Simulation summary

1. manganese selenophosphate, 2D form: optB86b-vdW (remark: not the ground state) work function 4.9 eV
2. Zr₂Te₃Se, 2D form: LDA work function 5.2 eV
3. chromium ditelluride, 2D form, -1.6% uniaxial strain along the shortest lattice vector: PBE work function 5.0 eV
4. InF₂, 2D form: BLYP work function 4.8 eV
5. Ta3CrSe8, sheet: HSE06 (remark: doubtful: this k-mesh is coarse for a metal) work function 4.8 eV
6. VSnSe₄, 2D form, uniaxially strained in-plane by +2%, normal to a shortest lattice vector, remaining dimensions unchanged: r²SCAN work function 5.8 eV
7. diindium tritelluride, 2D form, -1% in-plane biaxial strain: PBEsol+D3(BJ) work function 5.1 eV
8. Ta₄SeTe, 2D form: PBE work function 3.7 eV
9. HfBiCl, sheet, +2% biaxial strain in its plane: r²SCAN (remark: doubtful) work function 3.8 eV
10. Ce2TeI2, sheet, on the lattice of La2TeI2: LDA work function 4.0 eV
11. TiMoSe₂Te₂, 2D form: PBEsol work function 4.7 eV
12. MoVS₄, 2D form: LDA work function 6.2 eV
13. ReSSe, 2D form: LDA (remark: doubtful) work function 4.3 eV
14. SnSTe, 2D form: HSE06 (remark: doubtful: this k-mesh is coarse for a metal) work function 5.7 eV
15. TaSnS₂Se₂, 2D form, -1.6% in-plane biaxial strain: LDA work function 5.4 eV
16. TiSnSSe₃, 2D form, -1% uniaxial strain along the shortest lattice vector: PBE work function 5.5 eV